Computed values

Compound & Space group & System & Functional & Result \\
\hline
monoclinic VTaGe₄ & C2/m & at 5 GPa & HSE06 & density of states within about 0.2 eV of the Fermi level 0.273 states/eV per atom \\
cubic BeCd₃S₄ & P-43m & -0.5% biaxial strain in the (001) plane & HSE06 & calculated smallest direct gap 2.792 eV \\
trigonal SnPbGe₂Te₆ & P312 & +1% biaxial strain in the (0001) plane & HSE12s+SOC & calculated band gap 0.00 eV \\
orthorhombic CdMgSSe & Pmm2 & - & r2SCAN & density 4.002 g/cm³; mean distance to the nearest neighbour 2.515 Å; lattice constant a 4.175 Å; lattice constant b 4.194 Å; lattice constant c 5.870 Å; mean distance from the Mg site to its 4 nearest neighbours 2.516 Å \\
tetragonal SrAgPO₄ & I-4 & - & AFQMC & cohesive energy 5.028 eV/atom \\
ZnTe & - & +0.75% biaxial strain in the (111) plane & PBEsol & energy relative to the unstrained cell 0.880 meV/atom; mean in-plane stress, positive in tension 0.762 GPa \\
AuAsO2 & P21/m & +1.6% biaxial strain in the (001) plane, other dimensions held & PBEsol & mean distance to the nearest neighbour 1.917 Å; shortest distance from Au to its first shell of neighbours 2.045 Å; longest distance from Au to its first shell of neighbours 2.060 Å \\
rhombohedral Ca₄TeSe₃ & R-3m & - & optB88-vdW & mean electron mass 0.37 electron masses \\